When the reaction AlCl3 → AlCl2* + Cl* at a full inhibitor layer of aniline (bound by aniline → C6H6N* + ½ H2; 2.7 per nm²), less one molecule per cell, on pristine W(110) (1.48 nm² cell, gas at 10 Pa) is calculated with transition-state theory on r²SCAN+rVV10 (remark: not checked against measurements; the product can fall back, so it assumes a further step that takes 1 s; with estimated vibrations), the lg(r_net / s⁻¹) per site, competing pathways excluded, T = 150 °C is 0.5, the lg(r_net / s⁻¹) per site, competing pathways excluded, T = 250 °C is 0.4 and the lg(r_net / s⁻¹) per site, competing pathways excluded, T = 350 °C is 0.3.
We ran transition-state theory on HSE06-D3(BJ)//r²SCAN+rVV10 on the reaction MoO2Br* + H2 → MoHO2* + HBr on hydroxylated monoclinic ZrO2(-111), with 4.5 bridging OH per nm², carrying the product of O-H* + MoO2Br2 → O-MoO2Br* + HBr (1.33 nm² cell, gas at 10 Pa) (remark: not checked against measurements; the adsorbed and transition states count from slightly different forms of the surface; the reference surface relaxed to a lower form) and found that its lg(r_net / s⁻¹) per site, competing pathways excluded, T = 150 °C is -14.5, its lg(r_net / s⁻¹) per site, competing pathways excluded, T = 250 °C is -11.2, its lg(r_net / s⁻¹) per site, competing pathways excluded, T = 350 °C is -9.0 and its lg(r_net / s⁻¹) per site, competing pathways excluded, T = 450 °C is -7.4.
We ran transition-state theory on optB88-vdW//r²SCAN+rVV10 on the reaction O-H* + HfCpCl3 → O-HfCl3* + CpH (HfCpCl3 = trichloro(cyclopentadienyl)hafnium) at a full inhibitor layer of acetic acid (bound by AcOH + OH* → C2H3O2* + H2O; 6.7 per nm²), less one molecule per cell, on amorphous HfO2 surface with an OH density of 6.7 nm⁻² (1.19 nm² cell, gas at 10 Pa) (remark: not checked against measurements; a lower path may exist; a surface atom is drawn up, over an unknown barrier; an unconfirmed saddle; one patch of a glass that a learned potential made; the top may be a constrained point on the way into the layer; with estimated vibrations) and found that its lg(r_net / s⁻¹) per site, competing pathways excluded, T = 150 °C is -7.6, its lg(r_net / s⁻¹) per site, competing pathways excluded, T = 250 °C is -6.1 and its lg(r_net / s⁻¹) per site, competing pathways excluded, T = 350 °C is -5.4.
We ran transition-state theory on r²SCAN+rVV10 on the reaction [C5HF6O2]* + Ru(tmm)(CO)3 → [C5HF6O2]Ru(tmm)(CO)2* + CO (Ru(tmm)(CO)3 = tricarbonyl(trimethylenemethane)ruthenium) at a full inhibitor layer of hexafluoroacetylacetone (enol) (bound by Hhfac → C5HO2F6* + ½ H2; 2.7 per nm²) on pristine Cu(111) (1.48 nm² cell, gas at 10 Pa) (remark: not checked against measurements; an unconfirmed saddle; the separated products may be too high; with estimated vibrations) and found that its lg(r_net / s⁻¹) per site, competing pathways excluded, T = 150 °C is -25.3, its lg(r_net / s⁻¹) per site, competing pathways excluded, T = 250 °C is -20.7 and its lg(r_net / s⁻¹) per site, competing pathways excluded, T = 350 °C is -17.5.
We ran transition-state theory on optB88-vdW//r²SCAN+rVV10 on the reaction O-H* + AlMe2(OiPr) → O-AlMe2* + iPrOH (AlMe2(OiPr) = isopropoxodimethylaluminium) at a full inhibitor layer of (dimethylamino)trimethylsilane (bound by SiMe3(NMe2) + H* → SiC3H9* + C2H7N; 2.7 per nm²) on amorphous Al2O3 with 7.2 OH per nm² (1.11 nm² cell, gas at 10 Pa) (remark: not checked against measurements; one patch of a glass that a learned potential made; the slab has a lower form; the top may be a constrained point on the way into the layer; with estimated vibrations) and found that its lg(r_net / s⁻¹) per site, competing pathways excluded, T = 150 °C is -0.6, its lg(r_net / s⁻¹) per site, competing pathways excluded, T = 250 °C is -1.4 and its lg(r_net / s⁻¹) per site, competing pathways excluded, T = 350 °C is -1.9.
We ran transition-state theory on rev-vdW-DF2//r²SCAN+rVV10 on the reaction [C8H18O3P]* + Ru(tmm)(CO)3 → [C8H18O3P]Ru(tmm)(CO)2* + CO (Ru(tmm)(CO)3 = tricarbonyl(trimethylenemethane)ruthenium) at a full inhibitor layer of octylphosphonic acid (bound by OctPO3H2 → PC8H18O3* + ½ H2; 5.0 per nm²), less one molecule per cell, on clean TiN(100) (1.78 nm² cell, gas at 10 Pa) (remark: not checked against measurements; from a constrained structure, not a true saddle; its electronic state is in doubt; the final products' energy is unknown; with estimated vibrations) and found that its lg(r_net / s⁻¹) per site, competing pathways excluded, T = 150 °C is -45.8, its lg(r_net / s⁻¹) per site, competing pathways excluded, T = 250 °C is -37.5 and its lg(r_net / s⁻¹) per site, competing pathways excluded, T = 350 °C is -31.8.
We ran transition-state theory on rev-vdW-DF2//r²SCAN+rVV10 on the reaction Ru(EtCp)2 → C14H17Ru* + H* (by C-H scission; Ru(EtCp)2 = bis(ethylcyclopentadienyl)ruthenium) on bare Rh(111) (0.99 nm² cell, gas at 10 Pa) (remark: this method missed its lab check on sticking probabilities; a higher saddle may lie on the way; assumes that the H is carried off; crowded by its periodic images; its electronic state is in doubt; r2SCAN+rVV10's magnetism here may be an artefact; the adsorbed molecule has a nearly broken bond; with estimated vibrations) and found that its lg(r_net / s⁻¹) per site, competing pathways excluded, T = 150 °C is 3.9, its lg(r_net / s⁻¹) per site, competing pathways excluded, T = 250 °C is 4.1, its lg(r_net / s⁻¹) per site, competing pathways excluded, T = 350 °C is 4.1 and its lg(r_net / s⁻¹) per site, competing pathways excluded, T = 450 °C is 4.1.
When the reaction Hf(NMe2)4 → Hf(NMe2)3* + NMe2* (Hf(NMe2)4 = tetrakis(dimethylamido)hafnium) at a full inhibitor layer of butanethiol (bound by BuSH → C4H9S* + H*; 3.6 per nm²), less one molecule per cell, on CoSi2(111) terminating in a Si-Co-Si sandwich layer, without adsorbates (1.10 nm² cell, gas at 10 Pa) is calculated with transition-state theory on optB88-vdW//r²SCAN+rVV10 (remark: not checked against measurements; an unconfirmed saddle; the product can fall back, so it assumes a further step that takes 1 s; with estimated vibrations), the lg(r_net / s⁻¹) per site, competing pathways excluded, T = 150 °C is -26.2, the lg(r_net / s⁻¹) per site, competing pathways excluded, T = 250 °C is -24.9 and the lg(r_net / s⁻¹) per site, competing pathways excluded, T = 350 °C is -24.3.
When the reaction N-H* + Hf(OtBu)4 → N-Hf(OtBu)3* + tBuOH (Hf(OtBu)4 = tetrakis(tert-butoxo)hafnium) on amorphous Si3N4 surface with 4.3 F atoms and 4.3 NH groups per nm² (1.16 nm² cell, gas at 10 Pa) is calculated with transition-state theory on ωB97M-V//r²SCAN+rVV10 (remark: r2SCAN+rVV10 missed its lab check on sticking probabilities; crowded by its periodic images; its edge-sharing tetrahedra may be unusually reactive; one patch of a glass that a learned potential made; the slab has a lower form), the lg(r_net / s⁻¹) per site, competing pathways excluded, T = 150 °C is 2.8, the lg(r_net / s⁻¹) per site, competing pathways excluded, T = 250 °C is 1.3, the lg(r_net / s⁻¹) per site, competing pathways excluded, T = 350 °C is 0.2 and the lg(r_net / s⁻¹) per site, competing pathways excluded, T = 450 °C is -0.6.
We ran transition-state theory on r²SCAN+rVV10 on the reaction HfCl4 → HfCl4* (between the inhibitors) at a full inhibitor layer of pivalic acid (bound by tBuCOOH → C5H9O2* + ½ H2; 3.8 per nm²), less one molecule per cell, on pristine Ru(0001) (1.57 nm² cell, gas at 10 Pa) (remark: not checked against measurements; from a constrained structure, not a true saddle; other bonds change too; the inhibitors move aside, over an unknown barrier; the top may be a constrained point on the way into the layer; with estimated vibrations) and found that its lg(r_net / s⁻¹) per site, competing pathways excluded, T = 250 °C is -0.5 and its lg(r_net / s⁻¹) per site, competing pathways excluded, T = 350 °C is -0.4.
When the reaction [C8H18O3P]* + Mo(CO)6 → [C8H18O3P]Mo(CO)5* + CO at a full inhibitor layer of octylphosphonic acid (bound by OctPO3H2 + OH* → PC8H18O3* + H2O; 4.1 per nm²) on amorphous SiO2 with 4.1 OH per nm² (1.45 nm² cell, gas at 10 Pa) is calculated with transition-state theory on HSE06-D3(BJ)//r²SCAN+rVV10 (remark: not checked against measurements; a higher saddle may lie on the way; one patch of a glass that a learned potential made; the slab has a lower form; with estimated vibrations), the lg(r_net / s⁻¹) per site, competing pathways excluded, T = 150 °C is -35.0, the lg(r_net / s⁻¹) per site, competing pathways excluded, T = 250 °C is -28.4 and the lg(r_net / s⁻¹) per site, competing pathways excluded, T = 350 °C is -23.9.
When the reaction O-[C6H11]* + HfCl4 → O-HfCl3* + [C6H11]Cl at a full inhibitor layer of 3-hexyne (bound by hexyne + H* → C6H11*; 2.8 per nm²) on wz-CoO(0001) with 5.7 bridging OH nm⁻², as a model of the native oxide on cobalt (1.40 nm² cell, gas at 10 Pa) is calculated with transition-state theory on rev-vdW-DF2//r²SCAN+rVV10 (remark: not checked against measurements; from a constrained structure, not a true saddle; the final products' energy is unknown; this method nearly closes the oxide's gap; with estimated vibrations), the lg(r_net / s⁻¹) per site, competing pathways excluded, T = 150 °C is -32.8, the lg(r_net / s⁻¹) per site, competing pathways excluded, T = 250 °C is -26.7 and the lg(r_net / s⁻¹) per site, competing pathways excluded, T = 350 °C is -22.5.
We ran transition-state theory on optB88-vdW//r²SCAN+rVV10 on the reaction Si-H* + RuO4 → Si-(RuO4·H)* on Si(100)-(2×1):NH2,H (one pair per dimer, NH2 confined to one side of the dimer row) (1.18 nm² cell, gas at 10 Pa) (remark: r2SCAN+rVV10 missed its lab check on sticking probabilities; a lower path may exist; a lower, reacted state exists; an electron probably moves on adsorption) and found that its lg(r_net / s⁻¹) per site, competing pathways excluded, T = 150 °C is 4.3, its lg(r_net / s⁻¹) per site, competing pathways excluded, T = 250 °C is 4.3, its lg(r_net / s⁻¹) per site, competing pathways excluded, T = 350 °C is 4.2 and its lg(r_net / s⁻¹) per site, competing pathways excluded, T = 450 °C is 4.2.
We ran transition-state theory on rev-vdW-DF2//r²SCAN+rVV10 on the reaction MoOCl3* + H2 → MoHOCl2* + HCl on disordered RuO2 layer on Ru(0001), with 3.8 OH per nm² (a model of ruthenium's native oxide), carrying the product of O-H* + MoOCl4 → O-MoOCl3* + HCl (1.57 nm² cell, gas at 10 Pa) (remark: not checked against measurements; its electronic state is in doubt; one patch of a glass that a learned potential made) and found that its lg(r_net / s⁻¹) per site, competing pathways excluded, T = 150 °C is -9.3, its lg(r_net / s⁻¹) per site, competing pathways excluded, T = 250 °C is -7.1, its lg(r_net / s⁻¹) per site, competing pathways excluded, T = 350 °C is -5.6 and its lg(r_net / s⁻¹) per site, competing pathways excluded, T = 450 °C is -4.5.
We ran transition-state theory on ωB97M-V//r²SCAN+rVV10 on the reaction MoO2(acac)* + H2 → MoHO(OH)(acac)* on amorphous Ta2O5 with 4.7 OH per nm², carrying the product of O-H* + MoO2(acac)2 → O-MoO2(acac)* + Hacac (1.27 nm² cell, gas at 10 Pa) (remark: not checked against measurements; one patch of a glass that a learned potential made; the precursor's own reaction is doubtful; the product can fall back, so it assumes a further step that takes 1 s; the reference surface relaxed to a lower form; the slab has a lower form; with estimated vibrations) and found that its lg(r_net / s⁻¹) per site, competing pathways excluded, T = 150 °C is -19.8, its lg(r_net / s⁻¹) per site, competing pathways excluded, T = 250 °C is -18.2, its lg(r_net / s⁻¹) per site, competing pathways excluded, T = 350 °C is -17.1 and its lg(r_net / s⁻¹) per site, competing pathways excluded, T = 450 °C is -16.3.
When the reaction Ta(NMe2)5 → Ta(NMe2)4* + NMe2* (Ta(NMe2)5 = pentakis(dimethylamido)tantalum) at a full inhibitor layer of acetic acid (bound by AcOH → C2H3O2* + ½ H2; 5.2 per nm²), less one molecule per cell, on bare cubic TaN(100), distorted (1.54 nm² cell, gas at 10 Pa) is calculated with transition-state theory on r²SCAN+rVV10 (remark: not checked against measurements; a product has no bond to the surface, and might desorb; from a constrained structure, not a true saddle; its electronic state is in doubt; the ideal slab's distortion is peculiar to this cell; the product can fall back, so it assumes a further step that takes 1 s; with estimated vibrations), the lg(r_net / s⁻¹) per site, competing pathways excluded, T = 150 °C is -11.4, the lg(r_net / s⁻¹) per site, competing pathways excluded, T = 250 °C is -10.4 and the lg(r_net / s⁻¹) per site, competing pathways excluded, T = 350 °C is -10.9.
When the reaction Hf(NEtMe)4 → Hf(NEtMe)3* + NEtMe* (Hf(NEtMe)4 = tetrakis(ethylmethylamido)hafnium) on O-precovered Mo(110) (θ = 0.5 ML, threefold hollows, 2×1 structure) (1.12 nm² cell, gas at 10 Pa) is calculated with transition-state theory on optB88-vdW//r²SCAN+rVV10 (remark: r2SCAN+rVV10 missed its lab check on sticking probabilities; a lower path may exist; crowded by its periodic images; the product can fall back, so it assumes a further step that takes 1 s), the lg(r_net / s⁻¹) per site, competing pathways excluded, T = 150 °C is -1.7, the lg(r_net / s⁻¹) per site, competing pathways excluded, T = 250 °C is -1.5, the lg(r_net / s⁻¹) per site, competing pathways excluded, T = 350 °C is -1.5 and the lg(r_net / s⁻¹) per site, competing pathways excluded, T = 450 °C is -3.6.
We ran transition-state theory on rev-vdW-DF2//r²SCAN+rVV10 on the reaction C2H3O2* + H2O → AcOH + OH* at a full inhibitor layer of acetic acid (bound by AcOH → C2H3O2* + ½ H2; 6.8 per nm²) on pristine Co(0001) (1.47 nm² cell, gas at 10 Pa) (remark: r2SCAN+rVV10 missed its lab check on layers' densities and losses; an upper limit; from a constrained structure, not a true saddle; other bonds change too; with estimated vibrations) and found that its lg(r_net / s⁻¹) per site, competing pathways excluded, T = 150 °C is 1.9, its lg(r_net / s⁻¹) per site, competing pathways excluded, T = 250 °C is 2.2, its lg(r_net / s⁻¹) per site, competing pathways excluded, T = 350 °C is 2.4 and its lg(r_net / s⁻¹) per site, competing pathways excluded, T = 450 °C is 2.5.